First-principles data

* Hf$_2$TiNb$_3$N$_6$ [P3m1, #156], substitutional O impurity at the N site (O$_{\mathrm{N}}$) (site 6 of 6), O doping level: 4.17%: DFT-PBE lattice parameter along the a axis 3.028 Å, unit-cell edge length c 16.49 Å, average bond length at the dopant site (6 nearest neighbors) 2.286 Å, ΔV/V (per-atom volumes) 0.143 %
* MoGeSi [I4mm], Sn substituting for Ge, 1 in 9: DFT-PBE substitution energy 1.02 eV
* Cs$_2$ClI [R$\bar{3}$m, #166], neutral Cl self-interstitial (Cl$_{\mathrm{i}}$), periodic cell with 28 atoms: DFT-PBE total magnetic moment per cell 1 μB, maximum site-projected spin moment 0.271 μB
* Nb2WCN2 [Amm2], (010) surface, 8.9 Å film: DFT-PBE average distance from each atom to its closest neighbor 2.161 Å, geometric slab thickness excluding atomic radii 7.210 Å, smallest interatomic separation 2.098 Å
* Mg$_2$AsI (11$\bar{2}$0) [P3m1, #156], t$_{film}$ = 4.1 Å: DFT-PBEsol specific surface energy 0.40 J m⁻²
* FeSiAs [F-43m], neutral As-on-Si antisite, 24-atom cell, from the pure elements: PET-OMat-S (machine-learned potential) ΔE$_f$ 0.38 eV
* Si3Ge2Sn [P3m1], (11-20) surface, 4.0 Å film, hydrogen-capped: DFT-PBE ionization potential (IP) 4.98 eV
* IrNiGaBi (100) [Pmn2$_1$, #31], t$_{film}$ = 7.8 Å: DFT (LDA) WF 4.55 eV